With r2SCAN with spin–orbit coupling, we obtain for ScZrFe2 [Fm-3m] a mL(Fe) with spins along the a direction of 0.053 Bohr magnetons.
With r2SCAN, we obtain for CaHg2 intermetallic [P6/mmm] a size of the Hg NMR quadrupolar coupling CQ of 361 MHz and a frequency of the uppermost Hg NQR line of 180 MHz.
Calculations on VCrPt2 intermetallic [P4/mmm] with r2SCAN yield a principal EFG component Vzz at the Pt site of -1.08 ×10²¹ V/m² and an EFG asymmetry parameter η at the Pt site of 0.80.
With r2SCAN, we obtain for CuBSe2 [C2/m] (at 300 K) a heat-capacity-weighted anharmonic phonon linewidth as a percentage of frequency of 2.7.